[r2SCAN] SrCa₂In₂As₄ (C2/m, no. 12): mixing enthalpy with respect to C2/m Sr₃In₂As₄ and C2/m Ca₃In₂As₄ = 5.966 meV per atom